| Formula | Symmetry | System | Functional | Remark | Result |
|---|---|---|---|---|---|
| the reaction CH3NC* → CH2NC* + H* on Ru/Si-terminated CsCl-type RuSi(110) | - | - | RPBE//rev-vdW-DF2 | not checked against measurements | reaction energy with each species adsorbed separately 1.30 eV |
| amorphous InGaZnO_x (In/Ga/Zn molar ratio 4/1/1) | - | O atom (bonded to 2 Ga and 1 Zn at 1.88 to 1.92 Å), pristine structure from quench run 3 | r2SCAN with semicore states | such values missed their lab check; a learned potential made the glass | NQCC C_Q for ¹⁷O 3.49 MHz |
| the gas-phase dissociative ionization e⁻ + Zr(iPr)(OMe)3 → Zr(OMe)3⁺ + iPr + 2 e⁻ | - | - | B2GP-PLYP-D3(BJ)//ωB97X-D3(BJ) | not checked against measurements | 0 K thermochemical limit for the reaction 8.50 eV |
| gas-phase reaction GaH3(OH2) → GaH3 + H2O | - | - | ωB97M(2)//PBE0-D3(BJ) | this method missed its lab check | bond strength as the dissociation enthalpy at T = 298 K 48.2 kJ mol⁻¹ |
| monoclinic O2Zr | P21/c | H interstitial defect neighboring a Cl atom occupying an O lattice site (H_{i}–Cl_{O}), charge 0, at a 3-fold site of O, C1 symmetry, local vibrational mode: the 3rd highest of 3 | PBEsol at r2SCAN's lattice | - | harmonic vibrational frequency (72-site supercell, single k-point) 849 cm^-1 |
| Si(110) with adsorbed H covering the rest of the surface | - | band of the scissor of SiH2 bonded to Cl and Ge (one mode per cell) at the reacting site before the step SiH2Cl* → SiH* + HCl(g) (at two bonded surface atoms (Ge-SiH2Cl and Ge-H)), 1.3 nm² per periodic cell | PBEsol | not checked against measurements; rough, from few k-points | in-plane IR intensity per cell (x + y) 220 km/mol |
| amorphous In-Ga-O with In:Ga = 2:1 | - | In atom (bonded to 5 O; 3.72 Å from the defect) at interstitial H (charge -1; as H on metal; nearest metals In at 1.8 Å, In at 2.2 Å, In at 2.5 Å, In at 3.0 Å and In at 3.2 Å) | HSE06 on r2SCAN geometries | such values missed their lab check, which had only other elements; a learned potential made the glass; usually not the lowest form at this charge; includes a lasting rearrangement of the glass | ¹¹⁵In nuclear quadrupole coupling constant (C_Q) -223 MHz |
| the gas-phase ion-pair formation e⁻ + SiF2(NH2) → SiF(NH2)⁺ + F⁻ + e⁻ | - | - | PBE0-D3(BJ)//ωB97X-D3(BJ) | not checked against measurements | 0 K thermochemical limit for the reaction 10.50 eV |
| amorphous InGaZnO_x (In/Ga/Zn molar ratio 1/4/1) | - | Ga atom (bonded to 5 O; 3.88 Å from the defect) at interstitial H (charge +1; as a hydroxyl; nearest metals Ga at 2.5 Å, In at 2.7 Å, Ga at 2.8 Å, In at 3.1 Å and Ga at 3.2 Å) | r2SCAN | such values missed their lab check; a learned potential made the glass | C_Q(⁷¹Ga) -16.6 MHz; electric-field-gradient (EFG) asymmetry η 0.64 |
| bare TiN (100) substrate | - | intact adsorbed SiH4, surface coverage 0.86 nm⁻² | r2SCAN on r2SCAN+rVV10 geometries | - | post-adsorption work function φ 3.08 eV |
| interstitial hydrogen near the interfaces of a ZrO2/SiO2 bilayer dielectric on Si(001) | - | upper (001) Si/SiO2 face, interface 1, 6.5 Å into Si, bonded to 2 Si (charge +1) or 1 Si (charge -1) | HSE06 | one site in one model | net spin magnetic moment in charge state 0 1 Bohr magnetons; shortest bond length of the H atom, to Si, charge state 0 1.617 Å; partial charge of the hydrogen atom from intrinsic atomic orbitals, charge state 0 -0.11 e; largest Hirshfeld-projected spin on any one atom, an Si atom, charge state 0 0.19 Bohr magnetons |
| anatase (O2Ti) | - | H interstitial defect (H_{i}), in the lowest-lying minimum on its diffusion path | HSE06 | a rival form or path lies close; not checked against measurements | relaxation volume in charge state +1 with the Fermi level at the valence band maximum 2.8 Å^3; V_rel (q = +1, E_F = CBM) 2.6 Å^3 |
| AlHCl2* on Al/Ni-terminated NiAl(110) | - | - | detailed balance with unit sticking on optB88-vdW//rev-vdW-DF2 | the same calculation in rev-vdW-DF2 missed its lab check on binding energies | log10(k_des/s⁻¹) at 200 °C -2.3; log10(k_des/s⁻¹) at 300 °C 1.0; log10(k_des/s⁻¹) at 400 °C 3.2 |
| low-density non-crystalline SiO2 | - | one triplet O2 molecule, at the migration bottleneck of one glass model, centred 3.15 Å from the nearest atom before gas insertion, tightest contact 3.12 Å from guest O to host O | rev-vdW-DF2 on r2SCAN+rVV10 geometries | not checked against measurements; the glass is a bond-switching model; the search can miss sites where the gas takes an electron or reacts; the top is approximate, as no saddle converged | bottleneck energy of the easiest permeation path through the glass, relative to the permeant in vacuum -0.16 eV; energy barrier for diffusion along the easiest path through the glass (highest point minus lowest-energy site) 0.07 eV |
| Ag | Fm-3m | Zr on Ag's site | PBEsol | this method missed its lab check | ΔE_f at a hydrostatic volume change ΔV/V_0 = -1.5% 58 meV; ΔE_f at a hydrostatic volume change ΔV/V_0 = +1.5% -54 meV; strain-induced change in formation energy, (111) biaxial strain of -2% 96 meV; strain-induced change in formation energy, (111) biaxial strain of +2% -60 meV; change in defect formation energy at -1% strain under uniaxial stress along [100] 5 meV; change in defect formation energy at +1% strain under uniaxial stress along [100] -7 meV |
| β-N4Si3 | - | P atom occupying a Si lattice site neighboring an O atom occupying a N lattice site (P_{Si}–O_{N}), charge +1, spin 1/2, on the N site with 3 Si at a mean 1.73 Å, about Cs symmetry, nucleus: Si with 4 N at 1.70 to 1.78 Å, 2.89 Å from the atom with the most spin, mean of 2 alike | DD-PBE0 on HSE06 geometries | this charge is never the stable one | spin density integrated over the atom's Voronoi cell 0.002 electrons |